DFT results

Within optB88-vdW//rev-vdW-DF2, the decomposition of chemisorbed or physisorbed RuO3(OH) to surface-bound RuO4 and H on Al/Ru-terminated RuAl(110) (remark: this method puts whole depositions too far uphill) is found to have a reaction energy (each species adsorbed separately) of -0.72 eV.
the reaction HfHNF* → HfNF* + H* on Hf/N-terminated HfN(100) was studied in rev-vdW-DF2 (remark: this method puts whole depositions too far uphill), where its reaction energy (each species adsorbed separately) equals 0.63 eV.